Simulation summary

r²SCAN+rVV10 gives pyridine adsorbed on hydroxylated α-Al2O3(0001), with 15.3 bridging OH per nm² (coverage 0.73 per nm², intact) a deformation energy of the surface of 0.05 eV, an adsorbate contribution to the deformation energy of 0.01 eV, an adsorbate-slab interaction energy, excluding deformation energies of -0.69 eV and a nonlocal dispersion contribution to the adsorption energy of -0.31 eV. r²SCAN+rVV10 predicts that NbCl₅ adsorbed on Si(100)-(2×1) with one OH and one H per dimer, all OH on the same side of the row (coverage 0.85 × 10¹⁴ cm⁻², molecular state) has a deformation energy of the surface of 0.31 eV, an adsorbate contribution to the deformation energy of 0.43 eV, an adsorbate-slab interaction energy, excluding deformation energies of -2.13 eV, a nonlocal dispersion contribution to the adsorption energy of -0.48 eV, a ΔZPE_ads of 0.02 eV and an ω_max of the adsorbate (harmonic) of 412 cm^-1. r²SCAN+rVV10 gives hexafluorobutadiene adsorbed on β-Si3N4(0001) with 6.0 OH and 6.0 NH per nm² (coverage 0.67 × 10¹⁴ cm⁻², molecular state) (remark: the surface is metastable, as it has a lower form) a deformation energy of the surface of 0.01 eV, an adsorbate contribution to the deformation energy of 0.02 eV, an adsorbate-slab interaction energy, excluding deformation energies of -0.59 eV and a nonlocal dispersion contribution to the adsorption energy of -0.34 eV. r²SCAN+rVV10 predicts that C₂H₆ on an isolated monolayer of MoS₂ (coverage 0.72 × 10¹⁴ cm⁻², molecular state) has a deformation energy of the surface of 0.00 eV, an adsorbate contribution to the deformation energy of 0.00 eV, an adsorbate-slab interaction energy, excluding deformation energies of -0.19 eV and a nonlocal dispersion contribution to the adsorption energy of -0.15 eV. r²SCAN+rVV10 predicts that aniline adsorbed on 4H-SiC(0001), with one H on each top Si atom (coverage 1.02 × 10¹⁴ cm⁻², molecular state) has a deformation energy of the surface of 0.00 eV, an adsorbate contribution to the deformation energy of 0.00 eV, an adsorbate-slab interaction energy, excluding deformation energies of -0.46 eV and a nonlocal dispersion contribution to the adsorption energy of -0.33 eV. r²SCAN+rVV10 predicts that SiMe3(NEt2) adsorbed on α-cristobalite SiO2(101) with 2.4 OSiMe3 and 2.4 OH per nm² (coverage 0.61 × 10¹⁴ cm⁻², molecular state) (remark: one of several forms of this termination) has a deformation energy of the surface of 0.05 eV, an adsorbate contribution to the deformation energy of 0.01 eV, an adsorbate-slab interaction energy, excluding deformation energies of -0.62 eV and a nonlocal dispersion contribution to the adsorption energy of -0.44 eV. r²SCAN+rVV10 gives H2 adsorbed on TiN(111), with a full layer of O in the places of the next N, and H on one O in three (coverage 1.08 per nm², intact) (remark: an idealized termination) a deformation energy of the surface of 0.00 eV, an adsorbate contribution to the deformation energy of 0.00 eV, an adsorbate-slab interaction energy, excluding deformation energies of -0.08 eV, a nonlocal dispersion contribution to the adsorption energy of -0.04 eV, a ΔZPE_ads of 0.06 eV and an ω_max of the adsorbate (harmonic) of 4347 cm^-1. r²SCAN+rVV10 gives H₂Se adsorbate on a hydroxylated monoclinic HfO₂(1̄11) surface with terminal and bridging OH coverages of 2.3 and 2.3 per nm², respectively (coverage 0.76 × 10¹⁴ cm⁻², molecular state) (remark: at best metastable, as a reacted form is lower in r2SCAN+rVV10) a deformation energy of the surface of 0.10 eV, an adsorbate contribution to the deformation energy of 0.00 eV, an adsorbate-slab interaction energy, excluding deformation energies of -0.84 eV, a nonlocal dispersion contribution to the adsorption energy of -0.22 eV, a ΔZPE_ads of 0.07 eV and an ω_max of the adsorbate (harmonic) of 2403 cm^-1.